DFT results

Compound & Space group & Case & Theory & Result \\
\hline
chalcopyrite MgGeP2 & - & sheared by +0.75% between the [100] and [001] axes & HSE06 & average nearest-neighbor distance ⟨d_NN⟩ 2.382 Å; shortest center-to-vertex distance in the Ge coordination polyhedron 2.328 Å; longest center-to-vertex distance in the Ge coordination polyhedron 2.334 Å \\
BaCd2Sb & P4mm & at the lattice parameters of BaIn2Sb & r2SCAN & average nearest-neighbor distance ⟨d_NN⟩ 3.176 Å; ⟨d⟩ from the Cd site to its 6 NNs 3.189 Å \\